Calculated properties

Calculations on the (001) surface of clinopyroxene MgGeO3 (C2/c) (10.3 Å film) with PBE yield an electron affinity of 4.5 eV.